First-principles data

Crystal; Symmetry; Case; Functional; Remark; Result
WN; Pm-3m; Ar diffusing interstitially, at rest Ar takes a site of N and pushes that atom out; r²SCAN; "not checked against measurements; the lowest interstitial has a host atom off its site, which may take a high barrier to reach; in the undisturbed crystal it would dissolve less, bind to vacancies much more strongly and perhaps move faster; the small cell strains the interstitial, raising its energy; a lower path may have been missed; reaching this path from the most stable site may cost more"; "migration barrier for diffusion in three dimensions (without zero-point energy) 3.89 eV; migration barrier for diffusion in three dimensions (with zero-point energy) 3.89 eV"
RhSi; Pnma; P migration by the interstitial mechanism, at rest P takes a site of Si and pushes that atom out; r²SCAN+rVV10 on rescaled r²SCAN geometries; "not checked against measurements; the lowest interstitial has a host atom off its site, which may take a high barrier to reach; in the undisturbed crystal it would dissolve less, bind to vacancies more strongly and perhaps move faster; one hop wasn't confirmed by a DFT saddle, so a barrier may be higher; reaching this path from the most stable site may cost more"; "migration barrier for diffusion in three dimensions (without zero-point energy) 1.38 eV; migration barrier for diffusion in three dimensions (with zero-point energy from r2SCAN) 1.37 eV"
Ni2Si; Pnma; P migration by the interstitial mechanism, at rest P takes a site of Si and pushes that atom out; r²SCAN; "not checked against measurements; the lowest interstitial has a host atom off its site, which may take a high barrier to reach; in the undisturbed crystal it would dissolve less, bind to vacancies more strongly and perhaps move faster; the small cell strains the saddle, raising its energy; reaching this path from the most stable site may cost more"; "migration barrier for diffusion in three dimensions (without zero-point energy) 1.02 eV; migration barrier for diffusion in three dimensions (with zero-point energy) 1.01 eV"
TiSi; Pnma; Br diffusing interstitially, at rest Br takes a site of Si and pushes that atom out; PBEsol on rescaled r²SCAN geometries; "not checked against measurements; the lowest interstitial has a host atom off its site, which may take a high barrier to reach; in the undisturbed crystal it would dissolve less, bind to vacancies more strongly and perhaps move faster; the small cell strains the interstitial, raising its energy; the small cell strains the saddle, raising its energy; reaching this path from the most stable site may cost more"; "migration barrier for diffusion in three dimensions (without zero-point energy) 1.77 eV; migration barrier for diffusion in three dimensions (with zero-point energy from r2SCAN) 1.76 eV"
CoSi; P2_13; He diffusing interstitially; r²SCAN+rVV10 on rescaled r²SCAN geometries; not checked against measurements; "migration barrier for diffusion in three dimensions (without zero-point energy) 0.28 eV; migration barrier for diffusion in three dimensions (with zero-point energy from r2SCAN) 0.26 eV"
Ni2Al3; P-3m1; He diffusing interstitially; PBEsol on rescaled r²SCAN geometries; not checked against measurements; "migration barrier for diffusion in three dimensions (without zero-point energy) 3.82 eV; migration barrier for diffusion in three dimensions (with zero-point energy from r2SCAN) 3.80 eV"
TiAl; P4/mmm; Ar diffusing interstitially; RPBE on rescaled r²SCAN geometries; "not checked against measurements; run without spin, though r2SCAN would give the crystal moments; reaching this path from the most stable site may cost more"; "migration barrier for diffusion in three dimensions (without zero-point energy) 1.10 eV; migration barrier for diffusion in three dimensions (with zero-point energy from r2SCAN) 1.08 eV"
Ti2N; P4_2/mnm; Cl diffusing interstitially, at rest Cl takes a site of N and pushes that atom out; r²SCAN+rVV10 on rescaled r²SCAN geometries; "not checked against measurements; the lowest interstitial has a host atom off its site, which may take a high barrier to reach; in the undisturbed crystal it would dissolve less, bind to vacancies more strongly and perhaps move faster; reaching this path from the most stable site may cost more"; "migration barrier for diffusion in three dimensions (without zero-point energy) 2.81 eV; migration barrier for diffusion in three dimensions (with zero-point energy from r2SCAN) 2.80 eV"